LiWIn₂₆P₂₆ (F4̄3m) | r²SCAN+rVV10 | net spin moment 0.00 Bohr magnetons per atom
FeCo₇Cu₂Te₂ (P3m1) | r2SCAN (remark: the magnetic order is undecided) | net spin moment 0.00 Bohr magnetons per atom
Ti₄Mo₆CuC₈As₃ (Aem2) | r2SCAN | formation energy from the elements -0.43 eV atom⁻¹
LiYMg₆ (P4̄3m), compare: mixture | RPBE | V_RPBE 24.96 Å3/atom | formation energy computed using the RPBE functional -0.012 eV atom⁻¹ | largest atomic magnetic moment calculated with the RPBE functional 0.00 Bohr magnetons
Cu₂S₃ (P3̄m1), (112̄2)-oriented surface | r2SCAN (remark: perhaps lowered by a distortion) | surface energy σ 0.19 J m-2
Be₄SeS₃ (P4̄3m) | r²SCAN+rVV10 | bulk modulus K 94 GPa
La₉Pt₂₆B₁₀ (I4/mmm) | r2SCAN | theoretical bandgap energy 0.00 eV
Zn₁₂ScHfTi₄O₇N₁₁ (Pc), (010)-oriented surface | RPBE | RPBE-calculated carbon adsorption energy ΔE_C* 3.87 eV
Ba₃PdV₄(PO₄)₈ (P1) | r²SCAN+U (remark: the magnetic order is undecided) | net spin moment 0.08 Bohr magnetons per atom
Ce₃Pd₂O₈ (I4/mmm) | r2SCAN | bulk modulus K 171 GPa
Be2SnSiAs4 (I-4) | r²SCAN+rVV10 | theoretical bandgap energy 0.92 eV
ZnGaGeAs3 (C2221) | G0W0 with spin-orbit coupling | theoretical bandgap energy 1.06 eV
Sc₁₀RuSn₅N (Cm) | r2SCAN | theoretical bandgap energy 0.00 eV
Li₂CuI₃ (Cmc2₁) | r2SCAN | bulk modulus K 21 GPa
CsCuAl2S4 (Ima2) | r2SCAN | density 2.78 g cm⁻³ | cohesive energy 4.16 eV atom⁻¹
MgSeO3·3H2O (P213) | PBEsol | bulk modulus K 29 GPa
Ti₂Ge (P6̄2m) | r2SCAN | density 5.74 g cm⁻³ | energy relative to competing phases -4 meV per atom | cohesive energy 5.09 eV atom⁻¹ | DOS at the Fermi level 0.54 per eV per atom
TlAgCdTe₂ (Pnma) | r²SCAN+rVV10 | density 7.58 g cm⁻³ | cohesive energy 2.69 eV atom⁻¹
Ca₅V₃O₁₃ (P6̄) | derived from HSE06, and from the study of self-trapping (r²SCAN, with the carrier's self-interaction removed), with any spin-orbit correction | theoretical band gap (including any spin-orbit correction) minus the self-trapped hole level depth 1.66 eV
La₄Ti₂₆N₃₉ (C2/m) | r2SCAN | bulk modulus K 168 GPa
Ge-fresnoite (barium titanium germanate) (P4bm) | r2SCAN | electronic dielectric permittivity ε_el (r2SCAN meta-GGA) 3.29
Sn₂GeO₄ (P4₂/mbc) | HSE06 | theoretical bandgap energy 2.24 eV
Pt₃Cu₂Au₃B (P6̄2m) | r2SCAN | formation energy from the elements -0.10 eV atom⁻¹
rocksalt cadmium sulfide | r2SCAN | formation energy from the elements -0.73 eV atom⁻¹; vs lab value: CdS (greenockite, P63mc): formation enthalpy -161.9 kJ/mol (298.15 K)
CdSnTe₂ (R3̄m) | r2SCAN | atomic volume 30.2 Å3/atom
Ta₂WAu (Fm3̄m), (110)-oriented surface | RPBE | RPBE-calculated hydrogen adsorption energy ΔE_H* -0.73 eV
Zr6Pd2Au (I4/mmm), (110) surface | r2SCAN | work function 3.76 eV
CaBe2As2 (P-3m1) | r²SCAN+rVV10 | net spin moment 0.00 Bohr magnetons per atom
YVRu₂ (Fm3̄m), (311)-oriented surface | r2SCAN | surface energy σ 1.67 J m-2
LiZr2O2 (R-3m) | r2SCAN | elastic shear modulus 63 GPa | Young's modulus E 161 GPa
La₂AsN (R3̄m) | HSE06 | theoretical bandgap energy 0.00 eV
Mg4Cd4Zn7GeSe16 (P1) | HSEsol | theoretical bandgap energy 2.01 eV